amorphous HfO2 with 6.7 OH per nm², trimethylindium adsorbed on a full inhibitor layer of butanethiol (bound by BuSH + OH* → C4H9S* + H2O; 3.3 per nm²), 1.19 nm² cell by transition-state theory on optB88-vdW//r²SCAN+rVV10 (remark: not checked against measurements; one patch of a glass that a learned potential made; with estimated vibrations) → Arrhenius activation energy of molecular desorption (250 °C) 0.96 eV, log10 of the rate constant of molecular desorption in s⁻¹ (150 °C) 7.6, log10 of the rate constant of molecular desorption in s⁻¹ (250 °C) 9.8, log10 of the rate constant of molecular desorption in s⁻¹ (350 °C) 11.2
bare tungsten(110), (cyclopentadienyl)tris(dimethylamido)hafnium adsorbed on a full inhibitor layer of ethanethiol (bound by EtSH → C2H5S* + ½ H2; 6.1 per nm²), cell footprint 1.48 nm² by transition-state theory on optB88-vdW//r²SCAN+rVV10 (remark: not checked against measurements; with estimated vibrations) → log10 of the rate constant of molecular desorption in s⁻¹ (150 °C) 11.6
clean (100) surface of TiN, RuO4 adsorbed on a full inhibitor layer of methanesulfonic acid (bound by MeSO3H → CH3SO3* + ½ H2; 5.6 per nm²), less one molecule per cell,, cell footprint 1.78 nm² by optB88-vdW//r²SCAN+rVV10 (remark: not checked against measurements) → molecular adsorption energy (negative if bound) -4.09 eV
a-Al₂O₃ at 7.2 OH nm⁻² with surface-bound O-Mo(PhEt)(PhEt·H)* from the bis(ethylbenzene)molybdenum + O-H* step that moves H onto a PhEt ring, reaction Mo(PhEt)(PhEt·H)* + H2 → MoH(PhEt)* + PhEt·H2, 2.22 nm² supercell, gas pressure 10 Pa by transition-state theory on rev-vdW-DF2//r²SCAN+rVV10 (remark: not checked against measurements; a lower path may exist; a spin crossing wasn't calculated; a structure isn't fully relaxed; an unconfirmed saddle; its electronic state is in doubt; one patch of a glass that a learned potential made; the saddle may be that of another motion; the slab has a lower form; with estimated vibrations) → log10 of the net rate per site in s⁻¹, ignoring competing reactions (150 °C) -13.4, log10 of the net rate per site in s⁻¹, ignoring competing reactions (250 °C) -9.7, log10 of the net rate per site in s⁻¹, ignoring competing reactions (350 °C) -7.3, log10 of the net rate per site in s⁻¹, ignoring competing reactions (450 °C) -5.7
bare molybdenum(110), reaction C2H5O* → C2H4 + OH* at a full inhibitor layer of ethanol (bound by EtOH → C2H5O* + ½ H2; 5.9 per nm²), cell footprint 1.54 nm² by rev-vdW-DF2//r²SCAN+rVV10 (remark: r2SCAN+rVV10 missed its lab check on layers' densities and losses; the reference surface relaxed to a lower form) → activation barrier 1.01 eV, largest barrier from a minimum on the path itself 1.71 eV, reaction energy (to the adsorbed products) 0.75 eV, reaction energy (to the separated products) 1.16 eV, desorption energy of the gaseous product 0.42 eV
amorphous Ta2O5 with 4.7 OH per nm², carrying the product of O-H* + MoO2(acac)2 → O-MoO2(acac)* + Hacac, H2 adsorbed, 1.27 nm² cell by r²SCAN+rVV10 (remark: not checked against measurements; one patch of a glass that a learned potential made; the precursor's own reaction is doubtful; the reference surface relaxed to a lower form; the slab has a lower form) → molecular adsorption energy (negative if bound) -0.12 eV
amorphous Si₃N₄ with 4.3×10¹⁴ cm⁻² NH₂ and 4.3×10¹⁴ cm⁻² NH, reaction N-H* + Mn(iPr-amd)2 → N-Mn(iPr-amd)* + HiPr-amd (Mn(iPr-amd)2 = bis(N,N'-diisopropylacetamidinato)manganese), 2.33 nm² supercell, gas pressure 10 Pa by transition-state theory on HSE06-D3(BJ)//r²SCAN+rVV10 (remark: r2SCAN+rVV10 missed its lab check on sticking probabilities; a higher saddle may lie on the way; its edge-sharing tetrahedra may be unusually reactive; one patch of a glass that a learned potential made; the adsorbed molecule has a nearly broken bond; the slab has a lower form) → log10 of the net rate per site in s⁻¹, ignoring competing reactions (150 °C) 3.8, log10 of the net rate per site in s⁻¹, ignoring competing reactions (250 °C) 3.6, log10 of the net rate per site in s⁻¹, ignoring competing reactions (350 °C) 3.5, log10 of the net rate per site in s⁻¹, ignoring competing reactions (450 °C) 3.3
NH₂/NH₃-terminated AlN(0001) (75%/25% of top-layer Al sites) after N-H* + MoOCl₄ → N-MoOCl₃* + HCl, reaction MoOCl3* + H2 → MoHOCl2* + HCl, 1.00 nm² supercell, gas pressure 10 Pa by transition-state theory on rev-vdW-DF2//r²SCAN+rVV10 (remark: not checked against measurements; the polar slab has an unscreened field; the precursor's own reaction is doubtful) → log10 of the reverse rate constant in s⁻¹ (250 °C) 8.9, Arrhenius activation energy of desorption of the gaseous product (250 °C) 0.36 eV, log10 of the rate constant of desorption of the gaseous product in s⁻¹ (250 °C) 11.6, log10 of the reaction probability per collision (250 °C) -10.7
bare ruthenium(0001), reaction Hf(NMe2)4 → C8H23HfN4* + H* (by C-H scission; Hf(NMe2)4 = tetrakis(dimethylamido)hafnium) at a full inhibitor layer of butyltrihydroxysilane (bound by Si(nBu)(OH)3 → SiC4H11O3* + ½ H2; 5.1 per nm²), less one molecule per cell,, 1.57 nm² supercell, gas pressure 10 Pa by transition-state theory on rev-vdW-DF2//r²SCAN+rVV10 (remark: not checked against measurements; from a constrained structure, not a true saddle; the final products' energy is unknown; the reference layer relaxed to a lower form; with estimated vibrations) → log10 of the net rate per site in s⁻¹, ignoring competing reactions (150 °C) -32.8, log10 of the net rate per site in s⁻¹, ignoring competing reactions (250 °C) -27.8, log10 of the net rate per site in s⁻¹, ignoring competing reactions (350 °C) -24.4
bare copper(111), reaction C7H5O2* → C7H5O* + O* at a full inhibitor layer of benzoic acid (bound by PhCOOH → C7H5O2* + ½ H2; 5.4 per nm²), cell footprint 1.48 nm² by transition-state theory on r²SCAN+rVV10 (remark: this method missed its lab check on layers' densities and losses; other bonds change too; the products may lie far above their lowest places; with estimated vibrations) → log10 of the reverse rate constant in s⁻¹ (250 °C) 9.6
La₂O₃(0001) (hexagonal, hydroxylated, 10.0 OH/nm²), tricarbonyl(trimethylenemethane)ruthenium adsorbed, cell footprint 1.20 nm² by rev-vdW-DF2//r²SCAN+rVV10 (remark: not checked against measurements; includes a rearrangement of the surface; the slab has a lower form; the surface has many forms, and lower ones may exist) → molecular adsorption energy (negative if bound) -0.59 eV
Cu2O(100) with 5.6 bridging OH per nm² (a model of copper's native oxide), carrying the product of O-H* + Mo(NtBu)2(NMe2)2 → O-Mo(NtBu)2(NMe2)* + HNMe2, reaction Mo(NtBu)2(NMe2)* + H2 → MoH(NtBu)(NHtBu)(NMe2)*, cell footprint 1.43 nm² by HSE06-D3(BJ)//r²SCAN+rVV10 (remark: not checked against measurements) → reaction energy (from the separated reactants to the adsorbed products) 0.32 eV
OH/H-terminated Si₀.₅Ge₀.₅(100) (Si-OH and Ge-H on every dimer, alternating from side to side along the row), reaction Ge-H* + Ru(tmm)(CO)3 → Ge-Ru(CO)3(tmm·H)* (Ru(tmm)(CO)3 = tricarbonyl(trimethylenemethane)ruthenium) at a full inhibitor layer of (dimethylamino)trimethylsilane (bound by SiMe3(NMe2) + H* → SiC3H9* + C2H7N; 3.3 per nm²), cell footprint 1.22 nm² by optB88-vdW//r²SCAN+rVV10 (remark: not checked against measurements; a structure isn't fully relaxed; from a constrained structure, not a true saddle; one random arrangement of the alloy) → transition-state energy (relative to the separated reactants) 4.09 eV, activation barrier (from the adsorbed state) 4.71 eV, shift of the transition-state energy by the inhibitor (inhibited less uninhibited surface, each at its best site) 3.21 eV
(0001)-oriented wurtzite ZnO with a hydroxyl-terminated surface carrying 5.6 bridged OH groups/nm², reaction Hf(NEtMe)4 → Hf(NEtMe)3* + NEtMe* (with further changes of bonds; Hf(NEtMe)4 = tetrakis(ethylmethylamido)hafnium), cell footprint 1.08 nm² by rev-vdW-DF2//r²SCAN+rVV10 (remark: r2SCAN+rVV10 missed its lab check on barriers; crowded by its periodic images; includes a rearrangement of the surface; the polar slab has an unscreened field) → activation barrier (from the adsorbed state) 0.61 eV
bare (001) face of TiSi₂ in the C54 structure (Strukturbericht notation), reaction C6H6N* + H2 → aniline + H* at a full inhibitor layer of aniline (bound by aniline → C6H6N* + H*; 4.5 per nm²), 1.57 nm² supercell, gas pressure 10 Pa by transition-state theory on optB88-vdW//r²SCAN+rVV10 (remark: r2SCAN+rVV10 missed its lab check on layers' densities and losses; other bonds change too; the slab has a lower form) → log10 of the reverse rate constant in s⁻¹ (250 °C) 3.8, Arrhenius activation energy of desorption of the gaseous product (250 °C) 1.74 eV, log10 of the rate constant of desorption of the gaseous product in s⁻¹ (250 °C) 1.3
amorphous MoO₃ with 4.1 OH/nm² (model of the native oxide on Mo), reaction O-H* + Ru(tmm)(CO)3 → O-Ru(CO)3(tmm·H)* (Ru(tmm)(CO)3 = tricarbonyl(trimethylenemethane)ruthenium) at a full inhibitor layer of pyridine (bound by pyridine → C5H4N* + H*; 2.0 per nm²), 1.46 nm² supercell, gas pressure 10 Pa by transition-state theory on HSE06-D3(BJ)//r²SCAN+rVV10 (remark: not checked against measurements; a structure isn't fully relaxed; from a constrained structure, not a true saddle; its electronic state is in doubt; one patch of a glass that a learned potential made; with estimated vibrations) → log10 of the reverse rate constant in s⁻¹ (250 °C) 4.3
model SiOCH: methylated a-SiO₂, 2.8 Si-CH₃ nm⁻², 1.4 OH nm⁻², reaction O-[C3H9Si]* + Ir(MeCp)(chd) → O-Ir(chd)* + [C3H9Si]MeCp (Ir(MeCp)(chd) = (1,3-cyclohexadiene)(methylcyclopentadienyl)iridium) at a full inhibitor layer of (dimethylamino)trimethylsilane (bound by SiMe3(NMe2) + H* → SiC3H9* + C2H7N; 0.7 per nm²), cell footprint 1.45 nm² by r²SCAN+rVV10 (remark: one patch of a glass that a learned potential made; the slab may have a lower form) → reacting Si-C distance at the transition state 1.99 Å, reacting Ir-O distance at the transition state 2.96 Å, reacting Si-O distance at the transition state 2.30 Å, reacting Ir-C distance at the transition state (shortest of 5) 2.17 Å, reacting Ir-C distance at the transition state (longest of 5) 2.55 Å
H-terminated Si(110) (one H per top-layer Si atom), reaction Si-H* + HfCl4 → Si-HfCl3* + HCl, cell footprint 1.25 nm² by rev-vdW-DF2//r²SCAN+rVV10 (remark: not checked against measurements) → reaction energy (from the separated reactants to the adsorbed products) 1.35 eV, reaction energy (from the separated reactants to the separated products) 1.54 eV, desorption energy of the gaseous product 0.19 eV
bare c-TaN(100) (distorted), acetylacetone (enol) adsorbed, cell footprint 1.54 nm² by r²SCAN+rVV10 (remark: a structure isn't fully relaxed; the ideal slab's distortion is peculiar to this cell) → change in the cell's dipole moment on adsorption (positive if its positive end points outward) 0.11 e Å, change in work function on adsorption -0.09 eV, zero-point correction to the adsorption energy 0.03 eV, harmonic entropy of adsorption (250 °C, 1 bar) -231 J/(mol K)
bare cobalt(0001), tetrakis(dimethylamido)hafnium adsorbed on a full inhibitor layer of butanal (bound by butanal → C4H7O* + ½ H2; 6.1 per nm²), cell footprint 1.47 nm² by rev-vdW-DF2//r²SCAN+rVV10 (remark: not checked against measurements) → molecular adsorption energy (negative if bound) -0.51 eV
hydroxylated rutile SnO₂(110) (4.7 terminal and 4.7 bridging OH per nm²), reaction O-H* + Hf(NMe2)4 → O-Hf(NMe2)3* + HNMe2 (Hf(NMe2)4 = tetrakis(dimethylamido)hafnium) at a full inhibitor layer of (dimethylamino)trimethylsilane (bound by SiMe3(NMe2) + H* → SiC3H9* + C2H7N; 2.3 per nm²), 1.29 nm² supercell, gas pressure 10 Pa by transition-state theory on r²SCAN+rVV10 (remark: not checked against measurements; from a constrained structure, not a true saddle; may be too low, as electrons probably enter the slab's coarsely sampled conduction band; sensitive to the slab's thickness; with estimated vibrations) → log10 of the prefactor of the reaction from the adsorbed state in s⁻¹ (250 °C) 9.9, log10 of the rate constant of the reaction from the adsorbed state in s⁻¹ (250 °C) -11.5
amorphous InGaZnO₄ surface bearing 6.9 OH groups per nm², reaction O-H* + MoF6 → O-MoF5* + HF (with that O pulled off the surface in the product's settled form), cell footprint 1.16 nm² by optB88-vdW//r²SCAN+rVV10 (remark: r2SCAN+rVV10 missed its lab check on barriers; a lower, reacted state exists; includes a rearrangement of the surface; one patch of a glass that a learned potential made; other bonds change too; the slab has a lower form) → activation barrier (from the adsorbed state) 1.01 eV